r2SCAN predicts that a tungsten dopant on an aluminum site (W_{Al}) in zinc blende AlP (remark: this charge state isn't settled) has a r_min(W–P), charge state q = 0 of 2.40 Å, a tungsten displacement from the lattice site in the 0 charge state of 0.05 Å, a r_min(W–P), charge state q = -1 of 2.34 Å and a tungsten displacement from the lattice site in the -1 charge state of 0.03 Å.